First-principles data

crystal; symmetry; theory; remark; excess enthalpy over a mechanical mixture of Immm InPS3 and Immm KPS3 [meV/atom]
KInP2S6; Imm2; MS2; doubtful: it includes the strain energy of another functional's geometry; -1.786